DFT results

compound & symmetry & method & result & observed \\
\hline
Ba$_2$LaCu$_2$CoO$_7$ & No. 47 & DFT (r2SCAN) & crystallographic density D$_x$ 6.54 g/cm^3; energy above the convex hull of competing phases 26 meV atom⁻¹; E$_{coh}$ 5.23 eV per atom; DOS(E$_F$) 0.17 per eV per atom & - \\
Pt$_2$HgBi & No. 187 & r2SCAN+rVV10 & crystallographic density D$_x$ 15.65 g/cm^3; energy above the convex hull of competing phases 13 meV atom⁻¹; E$_{coh}$ 4.05 eV per atom; DOS(E$_F$) 0.40 per eV per atom & - \\
Hf$_7$ZrSn$_8$F$_{48}$ & No. 225 & r2SCAN0 & crystallographic density D$_x$ 3.91 g/cm^3; energy above the convex hull of competing phases 84 meV atom⁻¹ & - \\
Ca2Zn5Si & Amm2 & DFT (r2SCAN) & crystallographic density D$_x$ 4.89 g/cm^3; energy above the convex hull of competing phases 64 meV atom⁻¹; E$_{coh}$ 2.33 eV per atom; DOS(E$_F$) 0.30 per eV per atom & - \\
K$_2$UOS$_3$ & No. 71 & DFT (r2SCAN) & crystallographic density D$_x$ 3.95 g/cm^3; energy above the convex hull of competing phases 47 meV atom⁻¹; E$_{coh}$ 4.57 eV per atom & - \\
HfV$_2$O$_6$ & No. 12 & r2SCAN+U & crystallographic density D$_x$ 5.10 g/cm^3; energy above the convex hull of competing phases 57 meV atom⁻¹ & - \\
RbPt4Si4 & I4/m & DFT (r2SCAN) & crystallographic density D$_x$ 9.82 g/cm^3; energy above the convex hull of competing phases -70 meV atom⁻¹; E$_{coh}$ 5.40 eV per atom; DOS(E$_F$) 0.12 per eV per atom & - \\
Hf$_3$ZrTc$_2$ & No. 123 & DFT (r2SCAN) & crystallographic density D$_x$ 11.92 g/cm^3; energy above the convex hull of competing phases 11 meV atom⁻¹; E$_{coh}$ 6.57 eV per atom; DOS(E$_F$) 0.89 per eV per atom & - \\
As$_2$Te$_2$S & No. 14 & r2SCAN+rVV10 & crystallographic density D$_x$ 5.14 g/cm^3; energy above the convex hull of competing phases 14 meV atom⁻¹; E$_{coh}$ 2.90 eV per atom & - \\
Mg$_2$HgSe$_3$ & No. 36 & DFT (r2SCAN) & crystallographic density D$_x$ 4.93 g/cm^3; energy above the convex hull of competing phases 13 meV atom⁻¹; E$_{coh}$ 2.97 eV per atom & - \\
tetraarsenic trisulfide & No. 166 & r2SCAN+D4 & crystallographic density D$_x$ 4.32 g/cm^3; energy above the convex hull of competing phases 95 meV atom⁻¹ & As4S3 (dimorphite I, Pnma): density = 3.51 g/cm³ \\
Pd$_2$MnAl & No. 139 & DFT (PBEsol) & crystallographic density D$_x$ 8.65 g/cm^3; energy above the convex hull of competing phases 103 meV atom⁻¹; DOS(E$_F$) 0.42 per eV per atom & - \\
α-pentatantalum trisilicide & - & DFT (r2SCAN) & crystallographic density D$_x$ 13.01 g/cm^3; energy above the convex hull of competing phases 53 meV atom⁻¹; E$_{coh}$ 7.34 eV per atom; DOS(E$_F$) 0.42 per eV per atom & density = 13.06 g/cm³ (X-ray) \\
MoAlB MAB phase & No. 63 & r2SCAN+rVV10 & crystallographic density D$_x$ 6.43 g/cm^3; energy above the convex hull of competing phases -44 meV atom⁻¹; E$_{coh}$ 5.83 eV per atom; DOS(E$_F$) 0.22 per eV per atom & density = 6.373 g/cm³ \\
Mg$_6$Ge$_2$Si & No. 71 & DFT (r2SCAN) & crystallographic density D$_x$ 2.76 g/cm^3; energy above the convex hull of competing phases 0 meV atom⁻¹; E$_{coh}$ 2.83 eV per atom & - \\
Ba3SbP & P21/c & r2SCAN+rVV10 & crystallographic density D$_x$ 4.75 g/cm^3; energy above the convex hull of competing phases 29 meV atom⁻¹; E$_{coh}$ 3.85 eV per atom & - \\
LiGeSbO$_5$ & No. 9 & r2SCAN+rVV10 & crystallographic density D$_x$ 4.89 g/cm^3; energy above the convex hull of competing phases 36 meV atom⁻¹; E$_{coh}$ 4.71 eV per atom & - \\
Ag$_2$GeTeS$_2$ & No. 36 & r2SCAN+rVV10 & crystallographic density D$_x$ 5.36 g/cm^3; energy above the convex hull of competing phases 46 meV atom⁻¹; E$_{coh}$ 3.37 eV per atom & - \\
Hf$_2$TiC$_2$ & No. 12 & r2SCAN+rVV10 & crystallographic density D$_x$ 10.23 g/cm^3; energy above the convex hull of competing phases 50 meV atom⁻¹; E$_{coh}$ 7.63 eV per atom; DOS(E$_F$) 0.33 per eV per atom & - \\
NaCl-type yttrium bismuthide & - & r2SCAN+rVV10 & crystallographic density D$_x$ 7.93 g/cm^3; energy above the convex hull of competing phases -269 meV atom⁻¹; E$_{coh}$ 4.58 eV per atom; DOS(E$_F$) 0.11 per eV per atom & - \\
antiperovskite La$_3$PbC & - & r2SCAN+rVV10 & crystallographic density D$_x$ 7.44 g/cm^3; energy above the convex hull of competing phases -29 meV atom⁻¹; E$_{coh}$ 5.28 eV per atom; DOS(E$_F$) 0.49 per eV per atom & - \\
indium antimonate & No. 13 & DFT (r2SCAN) & crystallographic density D$_x$ 6.89 g/cm^3; energy above the convex hull of competing phases 10 meV atom⁻¹; E$_{coh}$ 4.43 eV per atom & InSbO4 (tetragonal, P42/mnm): density = 6.89 g/cm³ (calculated from lattice parameters) \\
NdPt$_3$Cu$_2$ & No. 191 & DFT (r2SCAN) & crystallographic density D$_x$ 13.89 g/cm^3; energy above the convex hull of competing phases -18 meV atom⁻¹; DOS(E$_F$) 0.46 per eV per atom & - \\
Ba$_3$Ti$_2$O$_6$ & No. 139 & DFT (PBEsol) & crystallographic density D$_x$ 5.96 g/cm^3; energy above the convex hull of competing phases 22 meV atom⁻¹; DOS(E$_F$) 0.42 per eV per atom & - \\